DFT results

PBEsol ΔSCF on r2SCAN+rVV10 geometries predicts that an N atom (in C8H22HfN3; bonded to 2 C and Hf; one of 2 alike) of the adsorbed product of the step O-Hf(NEt2)3* + NH3 → O-Hf(NH2)(NEt2)2* + HNEt2 (earlier: Hf(NEt2)4 binds at O-H and loses NEt2 as HNEt2) on α-cristobalite SiO2 (101) with silanol number α_OH = 4.9 nm⁻² (single silanols) (θ = 0.61 nm⁻²) (remark: its lab check passed, but had no case like this; the product may have lower forms) has a BE(N 1s) relative to E_vac of the surface prior to adsorption (single-line experimental calibration) of 402.89 eV. r2SCAN ΔSCF on r2SCAN+rVV10 geometries predicts that a surface N atom (bonded to H and 2 Si; accepting an H bond from O, donating an H bond to O; 1.4 Å below the surface's top heavy atom; one of 9 alike) of β-Si3N4(0001) termination carrying 6.0 OH + 6.0 NH per nm² (remark: its lab check passed, but had no case like this; the surface is metastable, as it has a lower form) has a N 1s XPS binding energy on the vacuum scale with single-line experimental calibration of 403.61 eV, a N 1s binding energy shift relative to the substrate peak of 0.78 eV, a N 1s XPS shift due to initial-state effects, measured from the substrate's own peak of 0.27 eV and a core-hole screening contribution to the N 1s BE shift relative to the substrate signal of 0.51 eV. r2SCAN ΔSCF on r2SCAN+rVV10 geometries gives an N atom (in C2H6N; bonded to 2 C, and to Hf of the surface) of the adsorbed product of the step HfCp(NMe2)3 → Hf(C5H5)(NMe2)2* + NMe2* on bare monoclinic HfO2(-111) (coverage 0.76 per nm²) (remark: its lab check passed, but had no case like this; the product may have lower forms) a BE(N 1s) relative to E_vac of the surface prior to adsorption (single-line experimental calibration) of 402.13 eV. r2SCAN ΔSCF on r2SCAN+rVV10 geometries gives an N atom (in C2H6N; bonded to 2 C, and to Ru of the surface) of reacted W(NtBu)2(NMe2)2 (split into C10H24N3W (on Ru) and C2H6N (on Ru)) on adsorbate-free Ru(0001) (θ = 0.63 nm⁻²) (remark: its lab check passed, but had no case like this; other products may be lower) a binding energy of the N 1s photoemission line (zero at the Fermi level, calibrated using one measured line) of 397.43 eV. HSE06 ΔSCF on r2SCAN+rVV10 geometries predicts that a surface N atom (bonded to 3 Al, and to Al of the adsorbate; 1.7 Å below the adsorbate-free surface's top heavy atom) beside the adsorbed product of the step N-AlMe2* + NH3 → N-AlMe(NH2)* + CH4 (earlier: AlMe3 monomer binds at N-H and loses Me as CH4) on NH2/H-terminated AlN(10-10) (one NH2 on each top-layer Al, one H on each top-layer N) (θ = 1.08 nm⁻²) (remark: its lab check passed, but had no case like this; the product may have lower forms) has a BE(N 1s) relative to E_vac of the surface prior to adsorption (single-line experimental calibration) of 401.01 eV and a N 1s binding energy shift relative to the substrate peak of 0.07 eV.